[DFT-PBEsol] ordered CoSbTe0.25S0.75 (P1): energy relative to the composition-weighted average of CoSbS and CoSbTe in their P21/c forms = 50.04 meV per atom